Relaxed structures from a DFT study of MoI adsorbed on Mo/Si-terminated tetragonal MoSi2(110)

They can include metastable forms and reference structures, such as a clean host or a free molecule. Learned potentials proposed many of the starting structures, and made any amorphous part.

A slab (IMo29Si56), relaxed in rev-vdW-DF2 with the first 42 atoms held:
86
Lattice="12.0174 0 0 -6.0044 10.4182 0 0 0 22.5" pbc="T T F"
Si 10.746 0.245 6
Mo 8.155 0.744 6
Si 5.564 1.243 6
Si 3.021 1.733 6
Mo 0.43 2.232 6
Si 9.857 2.732 6
Si 7.314 3.222 6
Mo 4.723 3.721 6
Si 2.132 4.22 6
Si -0.411 4.71 6
Mo -3.002 5.209 6
Si 6.424 5.708 6
Si 3.881 6.198 6
Mo 1.29 6.697 6
Si -1.301 7.197 6
Si -3.844 7.686 6
Mo 5.583 8.186 6
Si 2.992 8.685 6
Si 0.449 9.175 6
Mo -2.142 9.674 6
Si -4.733 10.173 6
Mo 0 0 8.274
Si 9.426 0.499 8.274
Si 6.884 0.989 8.274
Mo 4.293 1.488 8.274
Si 1.702 1.988 8.274
Si -0.841 2.477 8.274
Mo 8.585 2.977 8.274
Si 5.994 3.476 8.274
Si 3.451 3.966 8.274
Mo 0.86 4.465 8.274
Si -1.731 4.964 8.274
Si 7.744 5.454 8.274
Mo 5.153 5.953 8.274
Si 2.562 6.452 8.274
Si 0.019 6.942 8.274
Mo -2.572 7.441 8.274
Si 6.854 7.941 8.274
Si 4.312 8.431 8.274
Mo 1.721 8.93 8.274
Si -0.871 9.429 8.274
Si -3.413 9.919 8.274
Mo 8.154 0.758 10.499
Mo 0.428 2.242 10.527
Mo 4.726 3.718 10.538
Mo -3.004 5.21 10.518
Si 6.43 5.716 10.54
Mo 5.587 8.201 10.508
Mo -2.142 9.658 10.504
Si 10.741 0.257 10.553
Si 5.569 1.237 10.562
Si 3.019 1.707 10.564
Si 9.853 2.734 10.563
Si 7.305 3.226 10.58
Si 2.133 4.224 10.586
Si -0.41 4.709 10.587
Si 3.873 6.205 10.594
Mo 1.292 6.688 10.554
Si -1.3 7.191 10.567
Si -3.854 7.686 10.577
Si 2.997 8.697 10.561
Si 0.448 9.181 10.556
Si -4.732 10.166 10.559
Mo 12.004 0.004 12.699
Mo 4.308 1.412 12.714
Mo 8.582 2.993 12.718
Mo -2.578 7.424 12.716
Mo 1.716 8.989 12.707
Si 9.403 0.52 12.798
Si 6.903 1.027 12.807
Si 1.644 1.913 12.838
Si -0.835 2.491 12.816
Si 3.398 3.708 12.772
Mo 0.883 4.438 12.807
Si -1.751 4.951 12.816
Si 7.734 5.465 12.825
Mo 5.112 5.948 12.755
Si -0.002 6.969 12.841
Si 4.347 8.468 12.834
Si -0.886 9.391 12.809
Si -3.395 9.888 12.813
Si 5.971 3.495 12.918
Si 2.488 6.648 12.933
Si 6.805 7.937 12.86
Mo 3.504 5.233 14.517
I 1.025 4.573 15.69

A slab (IMo29Si56), relaxed in rev-vdW-DF2 with the first 42 atoms held:
86
Lattice="12.0174 0 0 -6.0044 10.4182 0 0 0 22.5" pbc="T T F"
Si 10.746 0.245 6
Mo 8.155 0.744 6
Si 5.564 1.243 6
Si 3.021 1.733 6
Mo 0.43 2.232 6
Si 9.857 2.732 6
Si 7.314 3.222 6
Mo 4.723 3.721 6
Si 2.132 4.22 6
Si -0.411 4.71 6
Mo -3.002 5.209 6
Si 6.424 5.708 6
Si 3.881 6.198 6
Mo 1.29 6.697 6
Si -1.301 7.197 6
Si -3.844 7.686 6
Mo 5.583 8.186 6
Si 2.992 8.685 6
Si 0.449 9.175 6
Mo -2.142 9.674 6
Si -4.733 10.173 6
Mo 0 0 8.274
Si 9.426 0.499 8.274
Si 6.884 0.989 8.274
Mo 4.293 1.488 8.274
Si 1.702 1.988 8.274
Si -0.841 2.477 8.274
Mo 8.585 2.977 8.274
Si 5.994 3.476 8.274
Si 3.451 3.966 8.274
Mo 0.86 4.465 8.274
Si -1.731 4.964 8.274
Si 7.744 5.454 8.274
Mo 5.153 5.953 8.274
Si 2.562 6.452 8.274
Si 0.019 6.942 8.274
Mo -2.572 7.441 8.274
Si 6.854 7.941 8.274
Si 4.312 8.431 8.274
Mo 1.721 8.93 8.274
Si -0.871 9.429 8.274
Si -3.413 9.919 8.274
Mo 8.16 0.754 10.518
Mo 0.428 2.235 10.523
Mo 4.723 3.737 10.505
Mo 9.012 5.212 10.516
Mo 1.305 6.683 10.515
Si -1.332 7.231 10.533
Mo 5.578 8.189 10.52
Si 2.996 8.696 10.534
Mo -2.153 9.68 10.525
Si 10.736 0.246 10.583
Si 5.558 1.239 10.581
Si 3.023 1.74 10.563
Si 9.853 2.724 10.57
Si 7.305 3.23 10.558
Si 2.143 4.211 10.579
Si -0.419 4.676 10.572
Si 6.426 5.713 10.562
Si 3.885 6.205 10.557
Si -3.847 7.691 10.587
Si 0.427 9.188 10.618
Si -4.729 10.173 10.563
Si -0.115 6.705 12.574
Mo 4.285 1.541 12.727
Mo 8.559 2.976 12.707
Mo 5.157 5.988 12.713
Mo 6.017 10.404 12.716
Si 6.891 1.007 12.825
Si 1.683 1.946 12.803
Si -0.818 2.448 12.834
Si 5.97 3.51 12.811
Si 3.493 4.005 12.827
Mo 0.886 4.429 12.786
Si 7.761 5.486 12.815
Si 2.578 6.48 12.82
Mo -2.533 7.41 12.76
Si 6.843 7.948 12.812
Si 4.297 8.459 12.834
Mo 1.66 8.896 12.781
Si -3.38 9.91 12.837
Si 9.364 0.5 12.877
Si -1.821 4.894 12.861
Si -0.966 9.667 13.423
Mo 0.247 7.876 14.505
I 0.765 5.304 15.65

A slab (IMo29Si56), relaxed in rev-vdW-DF2 with the first 42 atoms held:
86
Lattice="12.0174 0 0 -6.0044 10.4182 0 0 0 22.5" pbc="T T F"
Si 10.746 0.245 6
Mo 8.155 0.744 6
Si 5.564 1.243 6
Si 3.021 1.733 6
Mo 0.43 2.232 6
Si 9.857 2.732 6
Si 7.314 3.222 6
Mo 4.723 3.721 6
Si 2.132 4.22 6
Si -0.411 4.71 6
Mo -3.002 5.209 6
Si 6.424 5.708 6
Si 3.881 6.198 6
Mo 1.29 6.697 6
Si -1.301 7.197 6
Si -3.844 7.686 6
Mo 5.583 8.186 6
Si 2.992 8.685 6
Si 0.449 9.175 6
Mo -2.142 9.674 6
Si -4.733 10.173 6
Mo 0 0 8.274
Si 9.426 0.499 8.274
Si 6.884 0.989 8.274
Mo 4.293 1.488 8.274
Si 1.702 1.988 8.274
Si -0.841 2.477 8.274
Mo 8.585 2.977 8.274
Si 5.994 3.476 8.274
Si 3.451 3.966 8.274
Mo 0.86 4.465 8.274
Si -1.731 4.964 8.274
Si 7.744 5.454 8.274
Mo 5.153 5.953 8.274
Si 2.562 6.452 8.274
Si 0.019 6.942 8.274
Mo -2.572 7.441 8.274
Si 6.854 7.941 8.274
Si 4.312 8.431 8.274
Mo 1.721 8.93 8.274
Si -0.871 9.429 8.274
Si -3.413 9.919 8.274
Si 10.742 0.234 10.534
Mo 8.16 0.74 10.52
Si 3.053 1.699 10.532
Mo 0.416 2.246 10.515
Mo 4.726 3.718 10.516
Mo 9.015 5.193 10.505
Mo 1.293 6.695 10.523
Mo 5.579 8.176 10.518
Mo -2.132 9.668 10.527
Si 5.567 1.239 10.587
Si 9.852 2.724 10.557
Si 7.312 3.216 10.562
Si 2.14 4.254 10.571
Si -0.423 4.719 10.579
Si 6.432 5.7 10.558
Si 3.885 6.205 10.57
Si -1.303 7.189 10.563
Si -3.838 7.69 10.581
Si 3.001 8.683 10.583
Si 0.445 9.175 10.563
Si -4.711 10.161 10.618
Si 1.836 2.225 12.572
Mo 8.58 2.941 12.713
Mo 5.179 5.954 12.707
Mo -2.564 7.389 12.727
Mo 1.717 8.942 12.716
Mo 0.06 0.034 12.781
Si 9.44 0.471 12.835
Si 6.895 0.981 12.812
Mo 4.253 1.52 12.76
Si -0.859 2.45 12.821
Si 5.976 3.444 12.814
Mo 0.835 4.5 12.786
Si -1.773 4.925 12.827
Si 7.768 5.42 12.811
Si 2.538 6.481 12.835
Si 0.038 6.983 12.804
Si 6.847 7.922 12.825
Si -0.901 9.438 12.837
Si 3.541 4.037 12.861
Si 4.373 8.43 12.876
Si -3.319 9.683 13.411
Mo 1.476 1.054 14.502
I 0.958 3.621 15.652
